{"formula": "mono-Cl-terminated Si(100)-(2×1) (one Cl bonded to each dimer atom)", "case": "etch step (*Si)SiCl3 + Cl(g) → *Si• + SiCl4(g) (Cl• breaking the last Si-Si back bond; once the site has reacted with 2 Cl2), 1.18 nm² surface cell", "xc": "transition-state theory on HSE06-D3(BJ)//r2SCAN+rVV10", "remark": "this method missed its lab check on barriers; includes the strain of a crowded layer; semilocal DFT tends to lower or remove radicals' barriers; without the halogen atom's spin-orbit coupling", "log10 of the rate per empty site in s⁻¹ for gas-phase reactant at 1 Torr crossing the barrier at 25 °C": -1.2, "log10 of the rate per empty site in s⁻¹ for gas-phase reactant at 1 Torr crossing the barrier at 250 °C": 1.2, "log10 of the rate per empty site in s⁻¹ for gas-phase reactant at 1 Torr crossing the barrier at 600 °C": 2.5}